First-principles data

Hf0.5Zr0.5O2:Ge (Pca2₁, Ge on 6.25% of cation sites), (111) film at -2% biaxial strain, one quasi-random Hf15Zr15Ge2O64 cell, single domain, axis 1 the long one and 3 along the polarization as counted from fluorite / r²SCAN (remark: not checked against measurements) / piezoelectric constant d33,f of a clamped film (along its normal) -12.85 pm/V
amorphous InGaZnO4 quenched at 3 K/ps, O atom (bonded to 2 In, 1 Ga and 1 Zn at 1.99 to 2.34 Å), defect-free, quenched sample 4 / HSE06 on r²SCAN geometries (remark: such values missed their lab check; a learned potential made the glass) / quadrupole coupling C_Q of ¹⁷O 5.20 MHz